Task: estimate the PBE0-D3(BJ) result for gaseous Zr(OMe)4.
Answer: Zr-O distance (centre to ligand) 1.925 Å, intrinsic atomic orbital charge on the central Zr 1.61 e and Bader charge on the central Zr 2.65 e

Q: What does ωB97X-D3(BJ) give for gaseous Zr(OH)3⁺ (singlet, cation of: trihydroxozirconium)?
A: The Zr-O distance (center to ligand) is 1.873 Å and the O-Zr-O angle is 114 degrees.

Task: estimate the B3LYP-D4/C-PCM result for the first intermediate in the aqueous cleavage of the Zr-O bond of Zr(OH)3-OSi(OH)3 (a cluster model of a silicate of Zr) by HF (3 further explicit waters, etchant at 1 mol/L, a path on which the metal first binds the new group; at this point: with the bond whole and a new group other than water on the metal).
Answer: Zr-O distance (bond to the leaving group) 2.041 Å, Zr-F distance (new bond) 2.011 Å and angle between the new bond and the bond to the leaving group 155 degrees

Q: What does ωB97X-D3(BJ) give for gaseous Zr(OiPr) (name: isopropoxozirconium)?
A: The Zr-O distance is 1.857 Å.